{"compound": "Ca6HfO8", "space_group": "Fm-3m", "system": "O-site vacancy", "method": "the study of a defect (r2SCAN, against HSE06's band edges)", "formation energy of V_O at midgap in the O-poor limit [eV]": 0.00}
{"compound": "SbS2", "space_group": "C2/m", "system": "Hf on Sb's site", "method": "r2SCAN+rVV10, against HSE06's band edges", "donor level below the CBM [eV]": 0.91, "acceptor ionization energy ΔE_A from the valence band edge [eV]": 0.81, "deepest defect transition level, from the nearer of the VBM and CBM [eV]": 0.81}
{"compound": "Li2MgAg", "space_group": "F-43m", "method": "r2SCAN", "calculated band gap [eV]": 0.0}
{"compound": "Sr16Cu7CrO28", "space_group": "P1", "method": "r2SCAN+U", "calculated band gap [eV]": 0.3}
{"compound": "Ta3C2", "space_group": "R-3m", "system": "ISPIN = 1", "method": "r2SCAN", "bulk elastic modulus [GPa]": 292}
{"compound": "ZnAlSbTe", "space_group": "R3m", "system": "start: r²SCAN", "method": "G0W0 from r2SCAN", "lowest direct r2SCAN+G0W0 bandgap [eV]": 2.22, "direct QP gap minus fundamental QP gap (G_0W_0 from r2SCAN) [eV]": 0.00}
{"compound": "fcc Cu", "system": "ISPIN = 1", "method": "r2SCAN", "formation enthalpy [eV per atom]": 0.0}
{"compound": "Sn7SiO16", "space_group": "Immm", "method": "r2SCAN", "calculated band gap [eV]": 1.9}